PBE predicts that a (11-20)-oriented surface of Ga2SiTe in No. 156 (film thickness 8.3 Å) has a surface energy γ of 0.4 J m-2.
PBE predicts that a (11-20)-oriented surface of Si2CGe in No. 156 (film thickness 3.4 Å) (remark: doubtful: it includes the strain energy of another functional's geometry) has a surface energy γ of 0.3 J m-2.